DFT (r2SCAN) run on Au3Cu5Sn8 [P-3m1], neutral Au-on-Sn antisite (site 4 of 4), 48-atom cell, from the pure elements finished: defect formation energy = 0.18 eV